DFT results

bare β-Si3N4(0001), surface Si atom (bonded to 3 N, and to Cl of the adsorbate; 0.3 Å below the adsorbate-free surface's top heavy atom; one of 2 alike) beside intact adsorbed SiHCl3, coverage 0.67 per nm²
functional: r2SCAN on r2SCAN+rVV10 geometries
remark: the surface is metastable, as it has a lower form; at best metastable, as a reacted form is lower
net Bader charge of the silicon atom in the ground state: 2.99 e
final-state partial charge on Si from Bader analysis, including the charge of the core hole: 2.80 e
difference between the highest and lowest initial-state Si 2p3/2 shifts of like atoms: 0.23 eV

Si(100)-(2×1) with the dangling bond of every dimer atom saturated by one Cl, surface Si atom (bonded to 3 Si, and to N of the adsorbate; 1.7 Å below the adsorbate-free surface's top heavy atom) beside reacted Al(NMe2)3 (turned into C6H18AlClN3 (with Cl from the slab, on Si)), at a coverage of 0.85/nm²
functional: r2SCAN on r2SCAN+rVV10 geometries
remark: other products may be lower; less sure, as electrons probably drifted into a level that the hole pulls down
final-state partial charge on Si from Bader analysis, including the charge of the core hole: -0.37 e

fluorinated monoclinic HfO2(001), with 7.6 bridging F per nm², Si atom (bonded to N and 3 C; one of 2 alike) of intact adsorbed SiMe3(NHSiMe3), coverage 0.95 per nm²
functional: r2SCAN on r2SCAN+rVV10 geometries
remark: one of several forms of this termination; the surface is metastable, as it has a lower form
net Bader charge of the silicon atom in the ground state: 2.88 e
final-state partial charge on Si from Bader analysis, including the charge of the core hole: 2.15 e
number of electrons gained by the adsorbate on core-hole formation from Bader analysis, which overestimates the charge transfer: 0.09
difference between the highest and lowest initial-state Si 2p3/2 shifts of like atoms: 0.06 eV

bare Cu$_2$O(111) surface, Si atom (in Cl3Si; bonded to 3 Cl, and to O of the surface) of reacted SiCl4 (split into Cl3Si (on Cu and O) and Cl (on Cu)), at a coverage of 0.81/nm²
functional: r2SCAN on r2SCAN+rVV10 geometries
remark: another termination may be more stable; the surface is metastable, as it has a lower form; includes a rearrangement of the slab; other products may be lower
net Bader charge of the silicon atom in the ground state: 2.97 e